Computed values

| formula | space group | theory | result |
|---|---|---|---|
| Cs₄CaMn₃Cl₁₂ (cesium calcium manganese chloride) | Im3̄m, cubic | r2SCAN+U+rVV10 shifted to the HSE06 gap | threshold energy for direct absorption of 10 per micrometer 5.93 eV; coefficient of direct absorption for 589 nm light 0.00 per μm; η_max of an ideal 0.5 μm thick solar cell (direct transitions only) 0.0 % |
| Cs₂MnSnBr₆ (cesium manganese tin bromide) | Fm3̄m, cubic | r2SCAN+U+rVV10 shifted to the HSE06 gap | threshold energy for direct absorption of 10 per micrometer 3.38 eV; coefficient of direct absorption for 589 nm light 0.00 per μm; η_max of an ideal 0.5 μm thick solar cell (direct transitions only) 4.5 % |
| Fr₂NaLaBr₆ (francium sodium lanthanum bromide) | Fm3̄m, cubic | r2SCAN+rVV10 shifted to the HSE06 gap | threshold energy for direct absorption of 10 per micrometer 5.65 eV; coefficient of direct absorption for 589 nm light 0.00 per μm; η_max of an ideal 0.5 μm thick solar cell (direct transitions only) 0.0 % |
| CaMoO₃ (calcium molybdenum oxide) | P1̄, triclinic | r2SCAN+U shifted to the HSE06 gap | threshold energy for direct absorption of 10 per micrometer 1.70 eV; η_max of an ideal 0.5 μm thick solar cell (direct transitions only) 29.2 % |
| C₂₈H₂₂Br₄O₄ | P1̄, triclinic | r2SCAN+rVV10 shifted to the HSE06 gap | threshold energy for direct absorption of 10 per micrometer 1.36 eV; η_max of an ideal 0.5 μm thick solar cell (direct transitions only) 29.1 % |
| Rb₂KCoH₆ (rubidium potassium cobalt hydride) | Fm3̄m, cubic | r2SCAN shifted to the HSE06 gap | threshold energy for direct absorption of 10 per micrometer 6.24 eV; coefficient of direct absorption for 589 nm light 0.00 per μm; η_max of an ideal 0.5 μm thick solar cell (direct transitions only) 0.0 % |
| Ra₂CdMoO₆ (radium cadmium molybdenum oxide) | Fm3̄m, cubic | r2SCAN shifted to the HSE06 gap | threshold energy for direct absorption of 10 per micrometer 4.07 eV; coefficient of direct absorption for 589 nm light 0.00 per μm; η_max of an ideal 0.5 μm thick solar cell (direct transitions only) 0.1 % |
| NaBaCrH₆ (sodium barium chromium hydride) | F4̄3m, cubic | r2SCAN shifted to the HSE06 gap | threshold energy for direct absorption of 10 per micrometer 5.82 eV; coefficient of direct absorption for 589 nm light 0.00 per μm; η_max of an ideal 0.5 μm thick solar cell (direct transitions only) 0.0 % |